DFT results

[PET-OMAD-S (machine-learned potential)] CaMg3 in Fm-3m: formation energy = -0.06 eV per atom
[DFT-PBEsol] Lu₂CrO₆ in I4̄2m: formation energy = -2.81 eV per atom
[RPA@PBEsol] L12 AuNi₃ (remark: doubtful: it includes the strain energy of another functional's geometry): formation energy = 0.05 eV per atom
[MS-PBEl] In₄NP₂Sb in P3m1: formation energy = 0.10 eV per atom